DFT results

## a-ZrO2 on a-Al2O3, Zr atom (bonded to 5 O at 2.05 to 2.42 Å; 2.4 Å from the defect's centre; 2.0 Å into the amorphous ZrO2 from the interface) at an O vacancy (charge +1; spin moment 1 μB; 3.1 Å into the amorphous ZrO2 from the interface) in a stack
PBEsol ΔSCF on HSE06 geometries results
remark: atoms' shifts narrowly missed their lab check; one small model of the interface; includes a wider rearrangement of the stack
Zr 3d binding-energy shift excluding final-state screening, vs. the same atom with no defect: -0.11 eV
Zr 3d chemical shift due to final-state effects, relative to the same atom in the defect-free system: -0.47 eV

## o-Hf0.5Zr0.5O2(100) on a-SiO2, Zr atom (bonded to 6 O at 2.04 to 2.25 Å; 2.3 Å from the defect's centre; 1.0 Å into the orthorhombic Hf0.5Zr0.5O2 from the interface) at an O vacancy (charge -1; spin moment 1 μB; 0.3 Å into the orthorhombic Hf0.5Zr0.5O2 from the interface) in a stack
PBEsol ΔSCF on HSE06 geometries results
remark: atoms' shifts narrowly missed their lab check; one small model of the interface; the alloy is an ordered stand-in
Zr 3d binding-energy shift excluding final-state screening, vs. the same atom with no defect: -0.71 eV